DFT results

According to HSE06-D3(BJ)//r2SCAN+rVV10 with a ωB97M-V cluster correction, the etch step Cl(g) → Cl (on the site's own Si), with the surface's Si-Si parted (the first reaction of Cl• near the Si-Si chain bond of (*Si)(*SiH)2SiCl) on Si(110) with every top Si atom bearing a single H (lateral cell area of 1.25 nm²) (remark: not checked against measurements; without the halogen atom's spin-orbit coupling) has a reaction energy (from the separated reactants to the product) of -1.67 eV.
According to r2SCAN+rVV10//rev-vdW-DF2, Si$_2$H$_6$* → 2 SiH$_3$* on Cl-precovered, Si-terminated TaSi$_2$(10$\bar{1}$2) (9.2 Cl nm⁻²) (simulation cell of 1.53 nm² in the surface plane) (remark: not checked against measurements; the surface itself rearranges; the layer rearranges into a lower form than its reference; it may split as it lands; the layer rearranges into a higher form than its reference, and a lower one may exist; the layer has a lower arrangement that the search missed; may include a further rebuilding of the surface; the layer is metastable) has a reaction energy (each species adsorbed separately) of 1.39 eV.
According to ωB97M-V//r2SCAN+rVV10, the reaction In(CH3)2* → InCH3* + CH3* (decomposition of an adsorbed fragment; the group's CH3 moves to a surface Al atom that is three or more bonds from its site, and its In atom bonds to a surface As atom that is two bonds from its site) at two bonded surface atoms (Al-CH3 and As-In(CH3)2) on otherwise clean AlAs(110) (1.36 nm² cell) (remark: not checked against measurements) has a reaction energy of 0.21 eV and a reaction energy (to the product, at the best site found) of -0.26 eV.
At the optB88-vdW//rev-vdW-DF2 level, N$_2$O* → N$_2$* + O* on Ir(111) with 2.5 Me-amd per nm² (1.61 nm² cell, Me-amd: N,N'-dimethylacetamidinate) (remark: not checked against measurements) shows a reaction energy (each species adsorbed separately) of -1.89 eV.